Simulation summary

Task: estimate the a photodiode's simulation (drift-diffusion, with HSE06's gap and carriers and r²SCAN+rVV10's spectrum) result for titanium nitride bromide in P4/nmm, no. 129 (wavelength: 850, thickness: 1500, diameter: 30, bias: 3, gap: HSE06, bands: hse06).
Answer: quantum efficiency at 850 nm 92 % and saturation current density 2807.8 A/cm²

Q: What does a photodiode's simulation (drift-diffusion, with HSE06's gap and carriers and r²SCAN's spectrum) give for Ti15MoN17Br15 in P4mm, no. 99 (wavelength: 850, thickness: 1500, diameter: 30, bias: 3, gap: HSE06, bands: hse06)?
A: The quantum efficiency at 850 nm is 100 % and the saturation current density is 1989.1 A/cm².